Calculated properties

Crystal & Symmetry & Case & Method & Result \\
\hline
lithium tin antimonide LiSnSb & F$\bar{4}$3m & wavelength: 210, thickness: 10 & r²SCAN & minimum principal-axis plasma energy ħω_p,min 2.91 eV; energy of the lowest plasmon mode 4.69 eV; energy width ΔE of the transparent range above the lowest plasmon resonance 0.00 eV; R(210 nm) 51 %; perceptual lightness L* 95; red–green coordinate a* 0.00 \\
Na2CdGeO4 & Pc & - & r²SCAN, averaged at 300 K & average effective mass of holes 10.53 m₀ \\